Simulation summary

rhombohedral Gd4Hf3O12 [R3, rhombohedral] was studied in r2SCAN, where its bulk modulus B equals 184 GPa.